First-principles data

## TaMo2CN2 [P-6m2], neutral tantalum vacancy, 24 atoms per supercell, pure elements as reference
optB86b-vdW results
remark: doubtful: it includes the strain energy of another functional's geometry
formation enthalpy: 2.73 eV

## MoIr2Co [Amm2], neutral cobalt vacancy, 32 atoms per supercell, pure elements as reference
PBEsol results
formation enthalpy: 2.18 eV

## Hf3Zr2SSe9 [P3m1], neutral hafnium antisite on the zirconium site (site 2 of 2), 45 atoms per supercell, pure elements as reference
MACE-MPA-0+D3(BJ) (machine-learned potential) results
formation enthalpy: -0.09 eV

## Zr3NiAuCuAl3 [P3], neutral boron interstitial, 27 atoms per supercell, pure elements as reference
MS-B86bl results
remark: doubtful: it includes the strain energy of another functional's geometry
formation enthalpy: 0.71 eV

## Mn2FeGe3 [Cmmm], neutral germanium antisite on the iron site, 36 atoms per supercell, pure elements as reference
SevenNet-0 (machine-learned potential) results
formation enthalpy: 1.38 eV

## Sc3Ru2IrAl3 [P-62m], neutral Ru vacancy, 27-atom cell, from the pure elements
rSCAN results
remark: doubtful: it includes the strain energy of another functional's geometry
formation enthalpy: 1.16 eV

## In5AlP4As2 [Pm], neutral phosphorus antisite on the arsenic site (next to 2 Al and 2 In), 24 atoms per supercell, pure elements as reference
PBEsol results
formation enthalpy: -0.09 eV

## Ni2PO5 [Fddd], neutral H interstitial, 32-atom cell, from the pure elements
r2SCAN results
formation enthalpy: -0.50 eV